First-principles data

With r²SCAN on HSE06 geometries, we obtain for a pair made of a F-for-O substitution and a F-for-O substitution in polar orthorhombic HfO2 (No. 29) (charge +1, spin 1/2, on the O site with 3 Hf at a mean 2.10 Å and the O site with 3 Hf at a mean 2.10 Å, about C1 symmetry, nucleus: Hf with 5 O at 2.05 to 2.31 Å and 2 F at 2.17 to 2.31 Å, with the most spin) (remark: this charge is never the stable one; the electron may be partly the host's own) a net spin on the atom (in its Voronoi cell) of 0.264 electrons.